| formula | symmetry | case | method | remark | result |
|---|---|---|---|---|---|
| BaCaF2 | R-3m | - | PET-MAD-S 1.6 (machine-learned potential) | - | lowest optical phonon at the zone centre (negative if imaginary) 111.0 cm⁻¹ |
| KAlSe₂ | I4/mcm, No. 140 | -2.4% equibiaxial strain in (001) | r2SCAN meta-GGA | doubtful | hole mass (harmonic mean over directions) 0.794 m_e |
| Ti₃TaC₃ | Cmcm, No. 63 | +0.8% equibiaxial strain in (010) | r2SCAN meta-GGA | - | density of states within about 0.4 eV of the Fermi level 0.353 states/eV per atom; energy relative to the unstrained cell 2.288 meV/atom; mean in-plane stress, positive in tension 3.796 GPa |
| EuMn4B4 | P42/n | - | PBE+U | - | energy of formation -0.29 eV per atom |
| Nb₂PtCo₃ | R3̄m, No. 166 | - | LDA (VWN) | doubtful: the average over energy may be far from the value at the Fermi level itself, and can even change the other way | density of states within about 0.2 eV of the Fermi level 1.520 states/eV per atom |
| Ni2AgCu5 | C2/m | +1% biaxial strain in the (010) plane | EAM (force field) | - | volume 12.6 Å³ per atom |
| La₂CoAg | P2/m, No. 10 | - | r2SCAN meta-GGA | - | shortest distance from Ag to another atom 3.318 Å |
| φ-AgIn₂ | - | ε_[001] = +0.75%, uniaxial | DFT (PBEsol) | - | density of states within about 0.2 eV of the Fermi level 0.385 states/eV per atom |
| CoNi | P4/nmm, No. 129 | - | DFT-LDA | - | computed band gap 0.00 eV |
| ordered SrSn₀.₇₅Si₀.₂₅ | Pmm2, No. 25 | - | HSE06 hybrid DFT | - | computed band gap 0.00 eV |
| double perovskite Cs₂NaYbCl₆ | - | - | r²SCAN+rVV10 | doubtful | hole mass (harmonic mean over directions) 1.682 m_e |
| ordered GeS₀.₂₅Se₀.₇₅ | Pm, No. 6 | - | rev-vdW-DF2 | - | hole mass (harmonic mean over directions) 0.571 m_e |